DFT results

With transition-state theory on optB88-vdW//r2SCAN+rVV10, we obtain for tricarbonyl(1,3-cyclohexadiene)ruthenium adsorbed on a full inhibitor layer of aniline (bound by aniline → C6H6N* + ½ H2; 1.9 per nm²), less one molecule per cell, on bare ruthenium(0001) (in-plane cell area 1.57 nm²) (remark: not checked against measurements; with estimated vibrations) an activation energy for molecular desorption from the Arrhenius equation at 250 °C of 3.63 eV, a log10 of the molecular desorption rate constant in s⁻¹ at 150 °C of -22.4, a log10 of the molecular desorption rate constant in s⁻¹ at 250 °C of -14.1 and a log10 of the molecular desorption rate constant in s⁻¹ at 350 °C of -8.5. With transition-state theory on r2SCAN+rVV10, we obtain for bis(ethylcyclopentadienyl)ruthenium adsorbed on a full inhibitor layer of CF3COOH (bound by CF3COOH + OH* → C2O2F3* + H2O; 3.4 per nm²), less one molecule per cell, on amorphous SiO2 film surface with an areal OH density of 4.1/nm² (in-plane cell area 1.45 nm²) (remark: not checked against measurements; one patch of a glass that a learned potential made; the slab has a lower form; with estimated vibrations) an activation energy for molecular desorption from the Arrhenius equation at 250 °C of 0.73 eV, a log10(A_des / s⁻¹) for molecular desorption at 250 °C of 18.2, a log10 of the molecular desorption rate constant in s⁻¹ at 150 °C of 9.5, a log10 of the molecular desorption rate constant in s⁻¹ at 250 °C of 11.2 and a log10 of the molecular desorption rate constant in s⁻¹ at 350 °C of 12.3. With transition-state theory on optB88-vdW//r2SCAN+rVV10, we obtain for tetrakis(ethylmethylamido)hafnium adsorbed on a full inhibitor layer of acetylacetone (enol) (bound by Hacac + NH2* → C5H7O2* + NH3; 3.4 per nm²), less one molecule per cell, on amorphous Si3N4 with 4.3 NH2 and 4.3 NH per nm² (1.16 nm² cell) (remark: not checked against measurements; crowded by its periodic images; one patch of a glass that a learned potential made; the slab has a lower form; with estimated vibrations) an activation energy for molecular desorption from the Arrhenius equation at 250 °C of 1.38 eV, a log10 of the molecular desorption rate constant in s⁻¹ at 150 °C of 5.5, a log10 of the molecular desorption rate constant in s⁻¹ at 250 °C of 8.6 and a log10 of the molecular desorption rate constant in s⁻¹ at 350 °C of 10.7. With transition-state theory on ωB97M-V//r2SCAN+rVV10, we obtain for pivalic acid adsorbed on amorphous Al2O3 film surface with an areal OH density of 7.2/nm² (in-plane cell area 1.11 nm²) (remark: not checked against measurements; includes a surface proton's move; one patch of a glass that a learned potential made; the slab has a lower form) an activation energy for molecular desorption from the Arrhenius equation at 250 °C of 1.48 eV, a log10 of the molecular desorption rate constant in s⁻¹ at 150 °C of 0.9, a log10 of the molecular desorption rate constant in s⁻¹ at 250 °C of 4.3, a log10 of the molecular desorption rate constant in s⁻¹ at 350 °C of 6.6 and a log10 of the molecular desorption rate constant in s⁻¹ at 450 °C of 8.2. With transition-state theory on r2SCAN+rVV10, we obtain for bis(ethylbenzene)molybdenum adsorbed on bare tungsten(110) (in-plane cell area 1.13 nm²) (remark: a lower, reacted state exists; a structure isn't fully relaxed; crowded by its periodic images; the adsorbed molecule has a nearly broken bond) an activation energy for molecular desorption from the Arrhenius equation at 250 °C of 4.79 eV, a log10(A_des / s⁻¹) for molecular desorption at 250 °C of 18.0, a log10 of the molecular desorption rate constant in s⁻¹ at 150 °C of -39.1, a log10 of the molecular desorption rate constant in s⁻¹ at 250 °C of -28.1, a log10 of the molecular desorption rate constant in s⁻¹ at 350 °C of -20.8 and a log10 of the molecular desorption rate constant in s⁻¹ at 450 °C of -15.5.